DFT results

We ran HSE06 on r2SCAN+rVV10 geometries on Si on the Hf sublattice at the 180° domain boundary on (010) in polar orthorhombic HfO₂ (Pca2_1, No. 29) (same tetragonal pattern either side, aligned polar layers, biaxial strain of +1% across the polar axis, charge state 0, defect position (0, 0, 0) relative to the non-polar parent cell, one defect per 53 Å² of wall) (remark: not checked against measurements; the wall slides freely from some places; the wall is held partway through a step, so it depends on the defects' spacing) and found that its E_bind (defect–wall, positive when attractive) is 0.865 eV.